Within r2SCAN, BaCs4F6 (R-3c) is found to have an average Bader volume per Cs atom of 36.5 Å³, an average Bader volume per Ba atom of 22.9 Å³ and an average Bader volume per F atom of 18.5 Å³. Ag3Au4In (I4/mmm) was studied in r2SCAN, where its average Bader volume per Ag atom equals 16.1 Å³, its average Bader volume per Au atom equals 19.7 Å³ and its average Bader volume per In atom equals 15.9 Å³. IrPd2Y4 (R-3m) was studied in r2SCAN, where its average Bader volume per Y atom equals 17.0 Å³, its average Bader volume per Ir atom equals 29.5 Å³ and its average Bader volume per Pd atom equals 33.8 Å³. Within r2SCAN, 6H-perovskite Ba3CdO9Ru2 is found to have an average Bader volume per Ba atom of 23.0 Å³, an average Bader volume per Cd atom of 12.7 Å³, an average Bader volume per Ru atom of 9.6 Å³ and an average Bader volume per O atom of 13.0 Å³. CuPd4Pt3 (C2/m) was studied in r2SCAN, where its average Bader volume per Pd atom equals 14.3 Å³, its average Bader volume per Pt atom equals 16.5 Å³ and its average Bader volume per Cu atom equals 10.9 Å³. Within r2SCAN, Fe4Hf2Si4Zr (Immm) is found to have an average Bader volume per Hf atom of 12.9 Å³, an average Bader volume per Zr atom of 14.4 Å³, an average Bader volume per Fe atom of 13.0 Å³ and an average Bader volume per Si atom of 17.0 Å³. Ni3Mo2O8(TeO3) (C2/m) was studied in r²SCAN+U, where its average Bader volume per Ni atom equals 8.7 Å³, its average Bader volume per Mo atom equals 9.1 Å³, its average Bader volume per Te atom equals 18.9 Å³ and its average Bader volume per O atom equals 13.0 Å³. C17H19ClO (P-1) was studied in r²SCAN+rVV10, where its average Bader volume per C atom equals 10.0 Å³, its average Bader volume per H atom equals 6.3 Å³, its average Bader volume per O atom equals 15.5 Å³ and its average Bader volume per Cl atom equals 32.2 Å³. AuKO8S2 (C2/c) was studied in r2SCAN, where its average Bader volume per K atom equals 19.8 Å³, its average Bader volume per Au atom equals 19.1 Å³, its average Bader volume per S atom equals 3.6 Å³ and its average Bader volume per O atom equals 15.3 Å³. Hf4MnPd (P4/mmm) was studied in r2SCAN, where its average Bader volume per Hf atom equals 18.4 Å³, its average Bader volume per Mn atom equals 20.1 Å³ and its average Bader volume per Pd atom equals 22.1 Å³. Within r²SCAN+rVV10, magnesium gallium selenide (R-3m) is found to have an average Bader volume per Mg atom of 5.7 Å³, an average Bader volume per Ga atom of 14.9 Å³ and an average Bader volume per Se atom of 33.2 Å³. Na2C6O4Br2·4H2O (P-1) was studied in r²SCAN+rVV10, where its average Bader volume per Na atom equals 8.5 Å³, its average Bader volume per H atom equals 2.0 Å³, its average Bader volume per C atom equals 8.2 Å³, its average Bader volume per O atom equals 17.5 Å³ and its average Bader volume per Br atom equals 31.8 Å³.